Q: What does r2SCAN+rVV10 give for AgBS2 (Ima2, orthorhombic)?
A: The net magnetization is 0.00 Bohr magnetons per atom.

Task: estimate the r2SCAN+U result for titanium sesquioxide (Ti2O3) (Ibca, orthorhombic).
Answer: net magnetization 0.40 Bohr magnetons per atom

Task: estimate the r2SCANh result for rhombohedral barium titanium oxide.
Answer: net magnetization 0.00 Bohr magnetons per atom

Task: estimate the r2SCAN+D4 result for AuSe (P21/c).
Answer: net magnetization 0.00 Bohr magnetons per atom

Q: What does r²SCAN give for Zr2Nb7Cd9 (P4/mmm, tetragonal)?
A: The net magnetization is 0.00 Bohr magnetons per atom.

Task: estimate the r²SCAN result for ScNiH3 (Cmcm, orthorhombic) (remark: the magnetic order is undecided).
Answer: net magnetization 0.14 Bohr magnetons per atom

Q: What does r²SCAN give for Zn2SnP2Te (I-4m2, tetragonal)?
A: The net magnetization is 0.00 Bohr magnetons per atom.

Q: What does revTPSS give for AgAl5 (R-3m)?
A: The net magnetization is 0.00 Bohr magnetons per atom.

Q: What does r²SCAN give for Ag2HgGeS4 (I-42m, tetragonal)?
A: The net magnetization is 0.00 Bohr magnetons per atom.

Task: estimate the r²SCAN result for Mg6CBi2 (Fm-3m).
Answer: net magnetization 0.00 Bohr magnetons per atom

Q: What does PBEsol give for LaMg2TaN4 (P3121, trigonal)?
A: The net magnetization is 0.00 Bohr magnetons per atom.

Q: What does r2SCAN+U give for lithium zinc vanadate (LiZnVO4) (R3, rhombohedral)?
A: The net magnetization is 0.00 Bohr magnetons per atom.

Q: What does r²SCAN give for Ba4Pb3Ti4Nb4O24 (P-42m, tetragonal)?
A: The net magnetization is 0.00 Bohr magnetons per atom.

Q: What does r²SCAN give for V7MnFe16Ga4Al4 (I4/mmm, tetragonal)?
A: The net magnetization is 0.06 Bohr magnetons per atom.

Q: What does r²SCAN give for SrTh3Si8 (P6/mmm)?
A: The net magnetization is 0.00 Bohr magnetons per atom.

Task: estimate the r²SCAN result for RhIr4 (I4/m).
Answer: net magnetization 0.00 Bohr magnetons per atom